Calculated properties

compound, space group, functional, result
PtMnHf2, "P4/mmm, #123", DFT-r2SCAN, reflectance at 450 nm 46 %; reflectance at 550 nm 52 %; reflectance at 633 nm 55 %; reflectance at 650 nm 55 %
NbMg14Sb, "Amm2, #38", DFT-r2SCAN, magnetization M 0.00 μB/atom